Calculated properties

Crystal & Space group & Case & Method & Greatest distance moved by any host atom [Å] \\
\hline
Cd$_5$Zn$_2$Se$_3$Te$_4$ & P1, #1 & neutral fluorine interstitial (F$_\text{i}$), supercell of 28 atoms & DFT (PBEsol) & 0.539 \\